First-principles data

compound	symmetry	system	functional	remark	result
monoclinic Sr2Pt3O8	C2/m, #12	electrons	HSE06 + spin-orbit coupling	-	maximum power factor per unit relaxation time (PF/τ) at 300 K 12 ×10¹⁰ W/(m K² s); maximum power factor per unit relaxation time (PF/τ) at 600 K 19 ×10¹⁰ W/(m K² s); maximum power factor per unit relaxation time (PF/τ) at 900 K 20 ×10¹⁰ W/(m K² s)
orthorhombic Cu3AsS4	Pmn2_1, #31	-	r2SCAN + spin-orbit coupling	The undoped crystal's own electrons and holes change the coefficient by 10 μV/K or more up to 10¹⁸ per cm³ at 300 K, up to 10²⁰ at 600 K and up to 10²⁰ at 900 K, and the second set's often at heavier doping and lower temperature too. Those values, of which some even have their sign reversed, hang on the gap, and on giving electrons and holes the same relaxation time. r2SCAN usually makes a gap too narrow. HSE06 gives these bands a gap of 0.94 eV	undoped Seebeck coefficient α at 300 K (scattering rate ∝ DOS) -243 μV/K; undoped Seebeck coefficient α at 600 K (scattering rate ∝ DOS) -135 μV/K; undoped Seebeck coefficient α at 900 K (scattering rate ∝ DOS) -90 μV/K
monoclinic KFeSe2	C2/c, #15	-	r2SCAN+rVV10	-	enthalpy of formation -0.9 eV atom⁻¹
triclinic HfTiO4	P-1, #2	-	r²SCAN	-	peak center of the strongest Raman line 799 cm-1; percentage contribution of the strongest mode to the total integrated Raman intensity 12; Raman scattering efficiency of the most intense mode 240 ×10⁻⁹ per cm per sr; total Raman scattering efficiency 2000 ×10⁻⁹ per cm per sr; average electronic permittivity εel 5.32
BaAlGeF	P4/nmm	at 300 K	r²SCAN	-	median group velocity of heat-carrying phonons along the direction of highest thermal conductivity 1.5 km/s; median lifetime of heat-carrying phonons along the direction of highest thermal conductivity 9.0 ps
trigonal CaBiSbO6	P-31c, #163	calculated at 300 K	r²SCAN	-	median group velocity of heat-carrying phonons along the direction of highest thermal conductivity 2.4 km/s; median lifetime of heat-carrying phonons along the direction of highest thermal conductivity 15 ps
hexagonal Na2MgSn	P6_3/mmc, #194	-	r²SCAN	-	highest polar LO phonon frequency 254 cm-1
Cu4PtO5	P2/m	-	r2SCAN and HSE06	-	ion-clamped dielectric constant 5.92; ε_ion 2.33; index of refraction (n) 2.43; n_max − n_min 0.205; normal-incidence reflectivity from ε∞ 0.174; clamped-ion polarisability 16.6 Å³ per formula unit
monoclinic Na2ZrSe3	C2/m, #12	-	r2SCAN + spin-orbit coupling	-	undoped Seebeck coefficient α at 900 K (scattering rate ∝ DOS) 475 μV/K
rhombohedral Sr6YRh(BO3)6	R-3, #148	-	r²SCAN	-	ΔE_hull 0.0 meV per atom; energy of cohesion 6.35 eV atom⁻¹; D_calc 4.51 g/cc
tetragonal Sr2AlO4	I4/mmm, #139	-	r²SCAN	-	average on-site force constant of Sr 113 N/m; average on-site force constant of Al 219 N/m; average on-site force constant of O 146 N/m
cubic BaCaAuBi	F-43m, #216	-	r2SCAN and r2SCAN+rVV10	-	static εr 36
monoclinic Sr2Mn(OH)6	P2_1/c, #14	-	r2SCAN+U and HSE06	-	highest polar LO phonon frequency 3734 cm-1
Ca2P2S6	P21/c	at 300 K	r²SCAN	-	median MFP of heat-carrying phonons 15 nm; median group velocity vg of the heat carriers 2.7 km/s; κ-weighted median phonon relaxation time 5.3 ps
monoclinic Mg(HSeO3)2	P2_1/c, #14	-	r²SCAN	-	electron-phonon contribution to the band gap temperature coefficient at 300 K (fixed lattice) -1.25 meV/K; electron-phonon zero-point renormalization of the band gap (fixed lattice) -769 meV; phonon-induced band gap shift at 300 K (fixed lattice, including zero-point motion) -988 meV
monoclinic MnPtSe4	C2/m, #12	calculated at 600 K	r2SCAN+rVV10	-	a-axis lattice thermal conductivity 2.5 W/m·K; lattice contribution to the b-axis thermal conductivity 11 W/m·K; phonon thermal conductivity parallel to c 7.3 W/m·K